DFT results

formula, space group, system, theory, remark, result
AlGaO3, R3c, "(11-20) facet, film thickness 9.9 Å", PBE+D3, doubtful: it includes the strain energy of another functional's geometry, surface energy 2.04 J/m2
NbHf6N7, R-3m, "O at the N position (site 2 of 4), with 14.3% oxygen", DFT-PBE, "doubtful: the average over energy may be far from the value at the Fermi level itself, and can even change the other way", density of states within about 0.4 eV of the Fermi level 0.343 states/eV per atom
WNbTaP3, P3m1, "neutral Nb-on-Ta antisite, periodic cell with 24 atoms", DFT-PBE, -, mean outward shift of the defect site's first shell of neighbours -0.001 Å; largest shift of a host atom 0.004 Å
ordered Ta0.5Nb0.5N, Pm, -, DFT-PBE, -, lattice constant a 5.236 Å; lattice constant b 2.917 Å; lattice constant c 9.069 Å
ordered Ga0.2Al0.8Sb, Imm2, "(100) facet, film thickness 4.4 Å", SCAN, doubtful: it includes the strain energy of another functional's geometry, surface energy 0.56 J/m2
ordered Ta0.5Nb0.5Cr2, F-43m, "Zr at the Ta position, 1 out of 4", DFT-PBEsol, -, density of states within about 0.4 eV of the Fermi level 1.028 states/eV per atom
zinc gallium sulfide (ZnGa2S4), I-42m, "(101) facet, film thickness 13.9 Å", PBE+D3(BJ), -, ionization potential 6.07 eV
Ni, Fm-3m, "(110) surface, 7.3 Å film", DFT-PBEsol, -, mean distance to the nearest neighbour 2.367 Å; distance between the film's outermost nuclei 5.931 Å; shortest distance between two atoms 2.355 Å